orthorhombic NbIr2Co (No. 38); DFT (LDA); electronic DOS in a window of about ±0.2 eV centered on the Fermi energy: 0.645 states/eV per atom
tetragonal Pd2AuSn (No. 123); TM; V/N: 17 Å^3/atom
monoclinic ZrPtSSe3 (No. 6); rVV10; Voigt–Reuss–Hill shear modulus: 21.48 GPa; Hill-averaged Young's modulus: 54.83 GPa; ν_VRH: 0.276
tetragonal Ti2Ag3 (No. 139), external pressure of 15 GPa; PET-OMat-S (machine-learned potential); V/N: 16 Å^3/atom